HfO2 [Pca21], Si on Hf's site next to interstitial O, charge -1, spin 1/2, about C1 symmetry, nucleus: Hf with 8 O at 2.08 to 2.36 Å, 2.13 Å from the atom with the most spin
functional: PBEsol on HSE06 geometries
remark: this charge is never the stable one; the electron may be partly the host's own; the isotropic part lacks core polarization
¹⁷⁷Hf Fermi contact hyperfine interaction: -15.3 MHz
axial part (A∥ − A_iso)/2 of the ¹⁷⁷Hf hyperfine tensor: -0.50 MHz

Si diffusion along the symmetrical [11̄0] tilt boundary (Σ = 3, (112) boundary plane) in body-centred cubic Mo
functional: DFT (r2SCAN)
remark: this method missed its lab check
ΔE_sub of Si relative to the most stable Si state there: 0.00 eV
relative energy of the substitutional Si–vacancy pair on Mo sites, referenced to the most stable Si state there: 2.52 eV
energy penalty for Si as an interstitial or interstitialcy relative to its most stable state there: 3.61 eV

α-cristobalite SiO₂(101) surface with 4.9 single silanol groups per nm², band of the Mo-O stretch of O bonded to Mo (one mode per cell) at the reacting site before the step O-MoOCl3* + H2S → O-MoOCl2(SH)* + HCl (earlier: MoOCl4 binds at O-H and loses Cl as HCl), lateral cell size 1.6 nm²
functional: DFT-PBEsol
average length of the stretching bonds: 1.658 Å